Computed values

GaTeI (Pnma, orthorhombic)
functional: HSE06
calculated least direct gap: 2.41 eV

LaCu3O4 (Pm-3n, cubic)
functional: PBE
formation energy: -1.4 eV/atom

Lu(OH)Br2 (P21/m)
functional: r2SCAN+D4
density: 5.99 g/cm³

YMoB4 (Cmmm)
functional: r2SCAN
formation energy: -0.7 eV/atom

RbCrCl3 (P4/mbm, tetragonal)
functional: r2SCAN+U+rVV10
largest atomic moment: 3.47 μB
magnetisation: 0.38 T
lead of parallel spins over the best other order: 7.8 meV per magnetic atom

RbAg5Se3 (P4/nbm, tetragonal)
functional: r2SCAN+rVV10
density: 7.15 g/cm³
energy above competing phases: 0 meV/atom
cohesive energy: 3.14 eV/atom
states at Fermi level: 0.06 per eV per atom

CsNaBi3F11 (P1)
functional: PBE
volume: 19 Å³/atom

LuB3O6 (Cc, monoclinic)
functional: PBE
density: 5.52 g/cm³
cohesive energy: 6.78 eV/atom

Zr2Fe3Si (R-3m, rhombohedral)
functional: r2SCAN
remark: the magnetic order is undecided
largest atomic moment: 2.19 μB
magnetisation: 0.58 T
size of the spin polarisation at Fermi level: 17 %
lead of parallel spins over the best other order: 2 meV per magnetic atom

BaCdBiAs (I4/mmm, tetragonal)
functional: r2SCAN
formation energy: -0.8 eV/atom

YNb2V2Fe8 (P6/mmm, hexagonal)
functional: r2SCAN
magnetic moment: 0.0 μB/atom

Re2OsRh2Al4 (I4/mmm, tetragonal)
functional: r2SCAN
volume: 14 Å³/atom